With DFT-PBE, we obtain for a (100)-oriented film of O2W (~10 Å thick, outermost O replaced by S) a mean nearest-neighbour (NN) spacing of 2.007 Å, a separation of the outermost nuclei along the surface normal of 11.00 Å and a substituent–host nearest-neighbor distance in the film of 2.287 Å.

With DFT-PBE, we obtain for the SSeTi2 (1 0 0) surface [Imm2, no. 44] (t_film = 8.4 Å) a mean nearest-neighbour (NN) spacing of 2.480 Å, a slab thickness between the outermost nuclei of 7.466 Å and a shortest interatomic distance of 2.409 Å.

Calculations on a (0001)-oriented film of Li (~10 Å thick, outermost Li replaced by Au) with DFT-PBEsol yield a mean nearest-neighbour (NN) spacing of 2.584 Å, a separation of the outermost nuclei along the surface normal of 6.445 Å and a substituent–host nearest-neighbor distance in the film of 2.584 Å.

Calculations on the Mo5W2 (0001) surface [R-3m, no. 166] (t_film = 19.0 Å) with DFT-PBEsol yield a mean nearest-neighbour (NN) spacing of 2.638 Å, a slab thickness between the outermost nuclei of 17.59 Å and a shortest interatomic distance of 2.457 Å.

Calculations on the NbP (1 1 0) surface [I41md, no. 109] (t_film = 3.5 Å) with DFT-PBE yield a mean nearest-neighbour (NN) spacing of 2.462 Å, a slab thickness between the outermost nuclei of 2.793 Å and a shortest interatomic distance of 2.440 Å.

With DFT-PBEsol, we obtain for the (010) surface of TiTaSi4 [Amm2] (3.5 Å film) a mean nearest-neighbour (NN) spacing of 2.476 Å, a slab thickness between the outermost nuclei of 3.226 Å and a shortest interatomic distance of 2.376 Å.

With DFT-PBEsol, we obtain for the Cd2HgS2Se (11-20) surface [P3m1, no. 156] (t_film = 4.2 Å) a mean nearest-neighbour (NN) spacing of 2.472 Å, a slab thickness between the outermost nuclei of 2.726 Å and a shortest interatomic distance of 2.445 Å.

With DFT-PBEsol, we obtain for the wurtzite AsGa (10-10) surface (t_film = 10.4 Å) a mean nearest-neighbour (NN) spacing of 2.432 Å, a slab thickness between the outermost nuclei of 8.646 Å and a shortest interatomic distance of 2.377 Å.

Calculations on the (1 1 0) face of periclase (MgO) (t_film = 13.5 Å) with DFT-PBE yield a mean nearest-neighbour (NN) spacing of 2.077 Å, a slab thickness between the outermost nuclei of 11.94 Å and a shortest interatomic distance of 2.019 Å.

With PBE+D3(BJ), we obtain for a two-dimensional crystal of MoO4W [Cm, no. 8] (2 layers thick) a mean nearest-neighbour (NN) spacing of 2.030 Å, a separation of the outermost nuclei along the surface normal of 7.481 Å and an avg. interlayer spacing of 5.019 Å.

With DFT-PBEsol, we obtain for the In6N5P (10-10) surface [P31m, no. 157] (t_film = 16.4 Å) a mean nearest-neighbour (NN) spacing of 2.162 Å, a slab thickness between the outermost nuclei of 14.78 Å and a shortest interatomic distance of 2.050 Å.

Calculations on the MoW (0 1 0) surface [Cmmm, no. 65] (t_film = 13.5 Å) with DFT-PBE yield a mean nearest-neighbour (NN) spacing of 2.693 Å, a slab thickness between the outermost nuclei of 11.04 Å and a shortest interatomic distance of 2.661 Å.